- RuCu [P4/mmm]: SevenNet-0 (machine-learned potential) formation energy from the elements 0.29 eV per atom
- VIrSi [P-62m]: PBE formation energy from the elements -0.62 eV per atom
- Ge2Ni3PdSi2 [Pm, No. 6]: PBEsol (remark: doubtful: it includes the strain energy of another functional's geometry) formation energy from the elements -0.47 eV per atom
- Co3IrSi4 [R3, No. 146]: r²SCAN (remark: doubtful: it includes the strain energy of another functional's geometry) formation energy from the elements -0.50 eV per atom
- AlIn5P6 [P-4m2, No. 115]: MACE-MPA-0 (machine-learned potential) formation energy from the elements -0.29 eV per atom
- Ca2O6SnTi [Pmm2, No. 25]: PBE (remark: doubtful: it includes the strain energy of another functional's geometry) formation energy from the elements -2.57 eV per atom
- MoPdSi2 [P21, No. 4]: PET-OMat-S (machine-learned potential) formation energy from the elements -0.38 eV per atom
- ordered Hg0.75Zn0.25 [I4/mmm, No. 139]: r²SCAN (remark: doubtful: it includes the strain energy of another functional's geometry) formation energy from the elements 0.18 eV per atom
- ordered Sc0.25Al0.75N [Pm, No. 6]: MACE-MPA-0 (machine-learned potential) formation energy from the elements -1.47 eV per atom
- Ga2LiRu [Fm-3m, No. 225]: PBE formation energy from the elements -0.33 eV per atom
- GaSe [P63/mmc, No. 194]: MACE-MPA-0 (machine-learned potential) (remark: doubtful: it includes the strain energy of another functional's geometry) formation energy from the elements -0.34 eV per atom; vs lab value: GaSe (phase not stated): formation enthalpy -38.5 kcal/mol, or -0.835 eV/atom (298 K)
- CrFeNiPt [Pmm2, No. 25]: SevenNet-0 (machine-learned potential) formation energy from the elements -0.13 eV per atom
- Al6RhTi5 [P4/mmm, No. 123]: PBEsol formation energy from the elements -0.51 eV per atom
- Ge6SSe3Te2 [C2/m, No. 12]: PET-MAD-S 1.6 (machine-learned potential) formation energy from the elements -0.08 eV per atom
- Ta2O5 [Pmm2]: r²SCAN (remark: doubtful: it includes the strain energy of another functional's geometry) formation energy from the elements -3.07 eV per atom; vs lab value: Ta2O5 (phase not stated): formation enthalpy -2050 kJ/mol, or -3.035 eV/atom (298 K)
- CaLiP [P-62m, No. 189]: PET-OMAD-S+D3(BJ) (machine-learned potential) formation energy from the elements -1.14 eV per atom